Calculations on a Cl atom (bonded to Ge of the surface; one of 2 alike) of reacted Cl2 (split into 2 × Cl (on Ge)) on germanium (100) surface in the 2×1 reconstruction with one hydrogen atom bonded to each dimer atom (at a coverage of 0.78/nm²) with r2SCAN on r2SCAN+rVV10 geometries (remark: other products may be lower) yield a ground-state q_Bader(Cl) of -0.58 e, a net Bader charge of the core-ionized chlorine atom, core-hole charge included of 0.07 e and a Bader electrons gained by the adsorbate upon core-hole creation (overestimates the charge transfer) of 0.32.

Calculations on a Cl atom (bonded to 3 W of the surface) of reacted HfCl4 (split into Cl3Hf (on O and W) and Cl (on W)) on W(110)-(2×1) with 0.5 ML of O in threefold hollow sites (at a coverage of 0.88/nm²) with r2SCAN on r2SCAN+rVV10 geometries (remark: other products may be lower) yield a ground-state q_Bader(Cl) of -0.54 e, a net Bader charge of the core-ionized chlorine atom, core-hole charge included of -0.04 e and a Bader electrons gained by the adsorbate upon core-hole creation (overestimates the charge transfer) of 0.53.